Formula, Space group, Functional, Remark, Volume per atom [A^3/atom]
MgMn2SSe2, "Imm2, #44", DFT (PBEsol), not the ground state, 23.9